Calculated properties

Zn4SeS3 (R3m) by DFT-HSE06 -> calculated band gap 2.64 eV